Calculated properties

Formula & Symmetry & Method & Remark & Result \\
\hline
VPdNi & P-6m2 & r2SCAN meta-GGA & without LO-TO splitting & ω$_{max}$(Γ) 270 cm-1 \\
TiSn$_3$S$_4$Se$_4$ & P3m1, No. 156 & rev-vdW-DF2 & doubtful: it includes the strain energy of another functional's geometry & ΔE$_f$ -0.6 eV per atom \\